Simulation summary

Formula  System  Theory  W–O distance for the bond formed in the reaction, in the product [Å]
hydroxylated α-Al2O3 substrate, (0001) face, bridging OH site density 15.3 nm⁻²  reaction W(CO)6 → W(CO)5* + CO (neutral ligand's displacement), 1.37 nm² surface cell  r2SCAN+rVV10  2.36